DFT results

Compound  Case  Theory  Remark  Result
cyclo-[C(C(C)(CH2))CH(O)CC(C)CHCH] on Ru(0001)  -  rev-vdW-DF2  -  net Bader charge of the adsorbate -1.95 e; work function change upon adsorption at one adsorbate per 1.59 nm² -0.40 eV; ω_max of the adsorbate (harmonic) 3102 1/cm
MoOCl4 adsorbed on Mo(110) with an Si precoverage of 10.7 nm⁻²  periodic surface cell of 1.12 square nanometres  rev-vdW-DF2  the surface itself rearranges; an adsorbed state may be short-lived; it may split as it lands; a ligand has nearly left the adsorbed molecule  net Bader charge of the adsorbate -1.56 e; work function change upon adsorption, ΔΦ 0.48 eV; ω_max of the adsorbate (harmonic) 699 1/cm